DFT results

Ti3Ru2Cu (P4/mmm) by r2SCAN → electronic density of states near the Fermi level (within about 0.2 eV) 0.680 states/eV per atom, Drude plasma energy ħω_p averaged over directions 3.881 eV, in-plane Drude plasma frequency 4.119 eV, Drude plasma energy ħω_p along the c axis 3.352 eV, ρ0λ averaged over transport directions 12.49 10⁻¹⁶ Ω m², ρλ perpendicular to the c-axis 11.09 10⁻¹⁶ Ω m²
MoAgPt (I4mm) by rSCAN (remark: doubtful: it includes the strain energy of another functional's geometry) → E_form 0.0 eV atom⁻¹
tetragonal In₄GaAl₃As₈ (P4̄m2, No. 115) by PBEsol → aggregate shear-wave velocity VS 2.561 km/s, θD^el 289.3 K
trigonal In₄Al₂P₃Sb₃ (P3m1, No. 156), [112̄0] axis strained uniaxially by +1.6% by r2SCAN (remark: without LO-TO splitting) → maximum zone-center phonon frequency (no LO-TO splitting) 424 cm-1
TiSe2 (Fd-3m) by r2SCAN (remark: without LO-TO splitting) → maximum zone-center phonon frequency (no LO-TO splitting) 309 cm-1
cubic HfAg₃S₄ (P4̄3m, No. 215) by r2SCAN → V/N 29 Å^3/atom
CsMg4PAs2 (P4/mmm) by PBEsol → harmonic average of the effective mass of holes over crystal directions 1.040 m0, G_VRH 20.72 GPa, isotropic Young's modulus in the Voigt–Reuss–Hill (VRH) scheme 50.40 GPa, elastic stiffness constant C11 83.04 GPa, elastic stiffness constant C12 15.41 GPa
orthorhombic InB₄N₃P₂ (Imm2, No. 44) by HSE06 → calculated energy band gap 1.8 eV
RuNi4 (R-3m) by PBEsol → V/N 11 Å^3/atom
TiWCu (P4/nmm), +2.4% biaxial strain in the (110) plane by PBEsol → electronic density of states near the Fermi level (within about 0.2 eV) 0.542 states/eV per atom, Drude plasma energy ħω_p averaged over directions 4.371 eV, ρ0λ averaged over transport directions 11.78 10⁻¹⁶ Ω m², strain-induced change in total energy 16.78 meV/atom, average of the two in-plane principal stresses (tension taken as positive) 7.518 GPa
monoclinic Ca₂CdI₅Br (Cm, No. 8) by r2SCAN+D3(BJ) → E_form -1.8 eV atom⁻¹
rhombohedral In₇P₂As₃Sb₂ (R3m, No. 160) by PBEsol → elastic stiffness constant C44 21.92 GPa, isotropic Poisson ratio (VRH) 0.302, empirically predicted hardness HV 3.672 GPa, speed of sound (longitudinal, polycrystalline) 3.970 km/s, aggregate shear-wave velocity VS 2.116 km/s, θD^el 228.7 K
cubic Au₂SnIn (Fm3̄m, No. 225) by HSE06 → calculated energy band gap 0.0 eV
cubic WCr₂ (Fd3̄m, No. 227) by SevenNet-l3i5 (machine-learned potential) → V/N 13 Å^3/atom
cubic In₄P₃N (P4̄3m, No. 215) by HSE06 (remark: doubtful: it includes the strain energy of another functional's geometry) → alloy formation enthalpy from the F4̄3m parent compounds InP and InN 109.7 meV/atom
rhombohedral GdYIr₃Ga (R3m, No. 160), at 12 GPa by PBEsol → lowest Γ-point phonon frequency excluding acoustic modes (imaginary reported as negative) 56.44 cm-1
rhombohedral PtNiGe₂Si₂ (R3̄m, No. 166), [0001] axis strained uniaxially by +2.4% by MACE-MPA-0 (machine-learned potential) (remark: without LO-TO splitting) → maximum zone-center phonon frequency (no LO-TO splitting) 254 cm-1
tetragonal ordered Cs₀.₅K₁.₅S (P4̄m2, No. 115) by AM05 → V/N 36 Å^3/atom
tetragonal V₄GaGe (P4/mmm, No. 123), (001)-plane biaxial strain: +1% by SevenNet-l3i5 (machine-learned potential) → strain-induced change in total energy 2.094 meV/atom, average of the two in-plane principal stresses (tension taken as positive) 2.371 GPa
CrPd2Ni3P3 (Amm2) by rMS-RPBEl → calculated energy band gap 0.0 eV
Na2CuAs (Cmcm), +1% uniaxial strain along [001] by mBJ → calculated minimum direct band gap 1.519 eV
rhombohedral HfSiC₂ (R3m, No. 160) by PBEsol (remark: doubtful) → harmonic average of the effective mass of holes over crystal directions 1.116 m0
KTaF6 (R-3m), on the lattice of TlTaF6 by r2SCAN → calculated energy band gap 6.9 eV
CaAlGaSe4 (Ama2) by rev-vdW-DF2 (remark: doubtful: it includes the strain energy of another functional's geometry) → E_form -1.1 eV atom⁻¹
monoclinic ordered W₀.₅Mo₀.₅Se₂ (Cm, No. 8), at 2 GPa by optPBE-vdW → V/N 21 Å^3/atom
hexagonal LiSrSb (P6₃/mmc, No. 194) by LDA → harmonic average of the effective mass of holes over crystal directions 0.172 m0
tetragonal MoCo₂B₂ (I4/mmm, No. 139) by PBEsol → bulk modulus 323 GPa
monoclinic Rb₂Ra₂S₂O (Cm, No. 8) by r2SCAN → V/N 39 Å^3/atom
InAlBP3 (P3m1) by PBEsol → lowest Γ-point phonon frequency excluding acoustic modes (imaginary reported as negative) 59.46 cm-1
monoclinic LiCuP₂ (C2/m, No. 12) by PBEsol → V/N 17 Å^3/atom
monoclinic Sc₃AsS₂Se₄ (Cm, No. 8), [010] axis strained uniaxially by +0.75% by HSE03 → calculated energy band gap 1.3 eV
hexagonal ordered Si₀.₅Ge₀.₅ (P6₃mc, No. 186) by HSE06 → calculated energy band gap 1.1 eV; vs experiment: Si0.5Ge0.5 (alloy, amorphous): optical gap 1.45 eV (film, hydrogenated a-Si,Ge:H, about 50 at.% Ge, glow discharge, Tauc plot)